Simulation summary

According to r²SCAN+D3(BJ), a 2D slab of Hf2TiS6 has an ionization potential (IP) of 6.55 eV.
According to DFT (LDA), Ga4N2PAs (010) [Cm, no. 8] (3.5 Å film) has an ionization potential (IP) of 5.51 eV.
At the rVV10 level, a 2D slab of Bi2SbGaTe6 [Pm, no. 6] (2 layers) (remark: doubtful) shows an ionization potential (IP) of 5.14 eV.
At the DFT (PBEsol) level, tetragonal BaO2 (100) [I4/mmm, no. 139] (20.8 Å film) shows an ionization potential (IP) of 3.56 eV.